zinc-blende GeSi, Gd substituting for Si
functional: HSE06
nearest-neighbor Gd-Ge distance (charge state +1): 2.71 angstrom
magnitude of the Gd displacement from its lattice site for defect charge +1: 1.09 angstrom
nearest-neighbor Gd-Ge distance (charge state 0): 2.72 angstrom
magnitude of the Gd displacement from its lattice site for defect charge 0: 1.06 angstrom
nearest-neighbor Gd-Ge distance (charge state -1): 2.76 angstrom
magnitude of the Gd displacement from its lattice site for defect charge -1: 1.08 angstrom